DFT results

Ba6RhIn2 (space group P21/c) by r²SCAN (remark: metallic, and in good metals electrons carry most of the heat) → B/G ratio 2.00, speed of sound (longitudinal) 2.28 km s⁻¹, transverse acoustic velocity 1.25 km s⁻¹, vm 1.39 km s⁻¹, Debye temperature 115 K, minimum lattice thermal conductivity 0.21 W/m·K
Ba2Mg6AgAl (space group R-3m) by r²SCAN (remark: metallic, and in good metals electrons carry most of the heat) → B/G ratio 1.63, speed of sound (longitudinal) 4.33 km s⁻¹, transverse acoustic velocity 2.52 km s⁻¹, vm 2.79 km s⁻¹, Debye temperature 268 K, minimum lattice thermal conductivity 0.54 W/m·K
Rh3SnB (space group P4/mbm) by r²SCAN (remark: metallic, and in good metals electrons carry most of the heat) → B/G ratio 2.95, speed of sound (longitudinal) 5.49 km s⁻¹, transverse acoustic velocity 2.65 km s⁻¹, vm 2.98 km s⁻¹, Debye temperature 369 K, minimum lattice thermal conductivity 1.0 W/m·K
orthorhombic Li(NH₃)I (space group Cmc2₁) by r2SCAN+rVV10 → B/G ratio 2.36, speed of sound (longitudinal) 2.86 km s⁻¹, transverse acoustic velocity 1.49 km s⁻¹, vm 1.66 km s⁻¹, Debye temperature 198 K, minimum lattice thermal conductivity 0.52 W/m·K
tetragonal LiMnVF₆ (space group P4₂nm) by r2SCAN+U → B/G ratio 2.66, speed of sound (longitudinal) 5.62 km s⁻¹, transverse acoustic velocity 2.81 km s⁻¹, vm 3.16 km s⁻¹, Debye temperature 415 K, minimum lattice thermal conductivity 1.2 W/m·K
CoPt2Ge4 (space group C2/m) by r²SCAN (remark: metallic, and in good metals electrons carry most of the heat) → B/G ratio 1.86, speed of sound (longitudinal) 4.62 km s⁻¹, transverse acoustic velocity 2.58 km s⁻¹, vm 2.87 km s⁻¹, Debye temperature 340 K, minimum lattice thermal conductivity 0.86 W/m·K
monoclinic La₆GeSb₂Te₃ (space group C2/m) by r2SCAN+rVV10 (remark: metallic, and in good metals electrons carry most of the heat) → B/G ratio 1.79, speed of sound (longitudinal) 4.03 km s⁻¹, transverse acoustic velocity 2.28 km s⁻¹, vm 2.54 km s⁻¹, Debye temperature 234 K, minimum lattice thermal conductivity 0.46 W/m·K
tetragonal Co₂RhGa₄ (space group I4/mmm) by r²SCAN (remark: metallic, and in good metals electrons carry most of the heat) → B/G ratio 2.14, speed of sound (longitudinal) 5.39 km s⁻¹, transverse acoustic velocity 2.89 km s⁻¹, vm 3.23 km s⁻¹, Debye temperature 401 K, minimum lattice thermal conductivity 1.1 W/m·K
orthorhombic Y₃Pt₄Zn₄ (space group Immm) by r²SCAN (remark: metallic, and in good metals electrons carry most of the heat) → B/G ratio 4.25, speed of sound (longitudinal) 3.86 km s⁻¹, transverse acoustic velocity 1.63 km s⁻¹, vm 1.85 km s⁻¹, Debye temperature 207 K, minimum lattice thermal conductivity 0.56 W/m·K
tetragonal V₅NiPt₄ (space group P4/mmm) by r²SCAN (remark: metallic, and in good metals electrons carry most of the heat) → B/G ratio 1.74, speed of sound (longitudinal) 5.35 km s⁻¹, transverse acoustic velocity 3.05 km s⁻¹, vm 3.39 km s⁻¹, Debye temperature 421 K, minimum lattice thermal conductivity 1.1 W/m·K
tetragonal ordered BeSe₀.₅S₀.₅ (space group P4̄m2) by r²SCAN → B/G ratio 1.40, speed of sound (longitudinal) 7.12 km s⁻¹, transverse acoustic velocity 4.31 km s⁻¹, vm 4.76 km s⁻¹, Debye temperature 565 K, minimum lattice thermal conductivity 1.4 W/m·K
tetragonal MnPd₅Zn₄ (space group P4/mmm) by r²SCAN (remark: metallic, and in good metals electrons carry most of the heat) → B/G ratio 2.42, speed of sound (longitudinal) 4.93 km s⁻¹, transverse acoustic velocity 2.54 km s⁻¹, vm 2.85 km s⁻¹, Debye temperature 351 K, minimum lattice thermal conductivity 0.96 W/m·K
orthorhombic Mg₂InVN₄ (space group Pmn2₁) by r²SCAN → B/G ratio 2.28, speed of sound (longitudinal) 7.20 km s⁻¹, transverse acoustic velocity 3.79 km s⁻¹, vm 4.23 km s⁻¹, Debye temperature 539 K, minimum lattice thermal conductivity 1.5 W/m·K
La4In3Sn (space group Pmm2) by r²SCAN (remark: metallic, and in good metals electrons carry most of the heat) → B/G ratio 1.89, speed of sound (longitudinal) 3.69 km s⁻¹, transverse acoustic velocity 2.06 km s⁻¹, vm 2.29 km s⁻¹, Debye temperature 213 K, minimum lattice thermal conductivity 0.42 W/m·K
orthorhombic Cr₂IrB₂ (space group Pnnm) by r²SCAN (remark: metallic, and in good metals electrons carry most of the heat) → B/G ratio 1.57, speed of sound (longitudinal) 6.37 km s⁻¹, transverse acoustic velocity 3.74 km s⁻¹, vm 4.14 km s⁻¹, Debye temperature 569 K, minimum lattice thermal conductivity 1.6 W/m·K
monoclinic Ti₃VMo (space group P2₁/m) by r²SCAN (remark: metallic, and in good metals electrons carry most of the heat) → B/G ratio 2.44, speed of sound (longitudinal) 5.75 km s⁻¹, transverse acoustic velocity 2.96 km s⁻¹, vm 3.32 km s⁻¹, Debye temperature 390 K, minimum lattice thermal conductivity 1.0 W/m·K